Within PBEsol on rescaled r²SCAN geometries, interstitial Cl in NbN (P-6m2) (most stable site, Cl takes a site of N and pushes that atom out, Cl next to 6 Nb and 9 N, host N displaced off the lattice sites, Cl taken from Cl2 gas) (remark: not checked against measurements; the small cell strains the interstitial, raising its energy) is found to have a solution energy E_sol excluding zero-point energy of 7.80 eV and a solution energy with zero-point vibrational energy (ZPVE) evaluated at the r2SCAN level of 7.86 eV.
Within r²SCAN on r²SCAN+rVV10 geometries, one N2 molecule in amorphous SiOₓ with x = 1.75 (modelled as Si40O70) (at one cell's lowest site, centred 3.23 Å from the nearest atom of the undisturbed glass, closest contact N to O 3.11 Å) (remark: not checked against measurements; the glass is a bond-switching model) is found to have a solution energy (relative to the free gas, negative if bound) of -0.07 eV.
Ru_i in TiSi2 (Cmcm) was studied in optB86b-vdW on r²SCAN geometries (remark: not checked against measurements), where its heat of solution of Ru from bulk ruthenium equals 1.00 eV.
Within optB86b-vdW on r²SCAN geometries, Ta_Ir in IrSi (Pnma) (chemical-potential range limited by precipitation of the pure elements or by vacancies forming spontaneously, without other compounds as competing phases) (remark: not checked against measurements) is found to have a heat of solution of bulk tantalum at the Ir-rich limit of 0.70 eV and a heat of solution of bulk tantalum at the Si-rich limit of -0.59 eV.
He trapped at a vacancy of Hf in HfN (Fm-3m) (6-fold N-coordinated He, E_f(V_Hf) included, relative to He(g) and removed Hf in its elemental phase) was studied in r²SCAN+rVV10 on rescaled r²SCAN geometries (remark: not checked against measurements), where its solution energy E_sol excluding zero-point energy equals 2.24 eV and its solution energy with zero-point vibrational energy (ZPVE) evaluated at the r2SCAN level equals 2.34 eV.
Within r²SCAN, K on Hf's site in HfB2 (P6/mmm) (rich limits set by the pure elements or spontaneous vacancies, ignoring other compounds) (remark: not checked against measurements; may not be converged with the cell's size) is found to have a heat of solution of bulk potassium at the Hf-rich limit of 7.26 eV and a heat of solution of bulk potassium at the B-rich limit of 4.05 eV.
Pt_C in Ti2AlC (P63/mmc) was studied in optB86b-vdW on r²SCAN geometries (remark: not checked against measurements), where its solution energy of Pt relative to bulk Pt and diamond equals 5.13 eV.
Within optB86b-vdW on r²SCAN geometries, Sc_Si in TiSi (Pnma) (remark: not checked against measurements) is found to have a heat of solution of scandium (references: bulk Sc and bulk Si) of 3.31 eV.
Within optB86b-vdW on r²SCAN geometries, Mn_Sc in ScAl (Pm-3m) (chemical-potential range limited by precipitation of the pure elements or by vacancies forming spontaneously, without other compounds as competing phases) (remark: not checked against measurements) is found to have a heat of solution of bulk manganese at the Sc-rich limit of 1.14 eV and a heat of solution of bulk manganese at the Al-rich limit of 0.19 eV.
Within r²SCAN, C trapped at a vacancy of Mo in MoN (Pnma) (C next to 1 N, host N displaced off the lattice sites, including the vacancy's formation, C taken from diamond, removed Mo referred to the pure element) (remark: not checked against measurements; the defect's cell may have distorted, which slightly raises its energy) is found to have a solution energy E_sol excluding zero-point energy of 3.52 eV.
Cr_Si in Ti3SiC2 (P63/mmc) was studied in r²SCAN (remark: not checked against measurements), where its heat of solution of chromium (references: bulk Cr and bulk Si) equals 1.76 eV.
Pt_Ta in Ta2C (P-3m1) was studied in optB86b-vdW on r²SCAN geometries (remark: not checked against measurements), where its heat of solution of platinum (references: bulk Pt and bulk Ta) equals 2.14 eV.